Computed values

r2SCAN on r2SCAN+rVV10 geometries predicts that a free-standing (100) film of 6 cation layers cut from β (C2/m) Ga2O3 (indexed on a 12.2 × 3.0 × 5.8 Å cell, 2×1 cell, with 4 H2O taken up on each face per 35 Å² cell) (remark: not checked against measurements) has an energy relative to the bulk β (C2/m) phase and free H2O at 0 K of -118.1 meV per cation.